SCAN gives tetragonal Sr2MgZn intermetallic in P4/mmm, #123 an E_f of -0.12 eV per atom. HSE06+D3(BJ) predicts that triclinic W4Se5STe2 in P1, #1 has an E_f of -0.53 eV per atom. PET-MAD-S 1.6 (machine-learned potential) predicts that cubic lithium yttrium rhodium phosphide LiYRhP in F-43m, #216 has an E_f of -0.84 eV per atom. HSE06 predicts that tetragonal Zr2Sn intermetallic in I4/mcm, #140 has an E_f of -0.54 eV per atom. MS-B86bl predicts that hexagonal YScCO in P6_3mc, #186 has an E_f of -1.81 eV per atom. WC gives Al2Ge2O7 in C2/m (remark: doubtful: it includes the strain energy of another functional's geometry) an E_f of -2.21 eV per atom. TM predicts that rhombohedral Cd4SSe2Te in R3m, #160 (remark: doubtful: it includes the strain energy of another functional's geometry) has an E_f of -0.46 eV per atom. PET-OMat-S (machine-learned potential) gives Ti4PtPd in P4/mmm an E_f of -0.58 eV per atom.